An O atom (bonded to 2 In and 1 Ga; to 2 In, 1 Ga and 1 Zn without the defect; 3.15 Å from the defect) at an O vacancy (charge 0; the missing O was bonded to 2 Ga and 1 Zn; nearest metals Ga at 1.4 Å, Ga at 1.5 Å, Zn at 2.8 Å, In at 2.9 Å and In at 3.4 Å) in InGaZnO4 in the amorphous phase was studied in LAK on r2SCAN geometries (remark: such values missed their lab check; a learned potential made the glass; includes a lasting rearrangement of the glass), where its quadrupole coupling C_Q of ¹⁷O equals 4.85 MHz.